[transition-state theory on r2SCAN+rVV10 (no better than guessing on published processes)] TiN(111), with a full layer of O in the places of the next N, and H on one O in three versus amorphous SiO2 with 4.1 OH per nm², initial uptake of Hf(NO3)4 with no inhibitor, precursor at 10 Pa (remark: this method missed its lab check on sticking probabilities; first steps on ideal surfaces, not a film's selectivity; one patch of a glass that a learned potential made; the limits are for a further step that takes 1 s or no time; the slab has a lower form; this approach missed its lab check on selectivity; uptake on oxidised TiN is rough): lower limit of log10 of the uptake rate on oxidised TiN over that on SiO2 (150 °C) = 0.0, lower limit of log10 of the uptake rate on oxidised TiN over that on SiO2 (250 °C) = 1.6, upper limit of log10 of the uptake rate on oxidised TiN over that on SiO2 (150 °C) = 1.8, upper limit of log10 of the uptake rate on oxidised TiN over that on SiO2 (250 °C) = 2.6